First-principles data

## amorphous InGaZnO4 (a-InGaZnO4), Ga atom (bonded to 4 O at 1.83 to 1.84 Å), non-defective cell, melt-quench realization 6
DFT-r2SCAN results
remark: such values missed their lab check; a learned potential made the glass
gallium-71 quadrupolar coupling C_Q: 9.5 MHz
EFG asymmetry parameter η: 0.22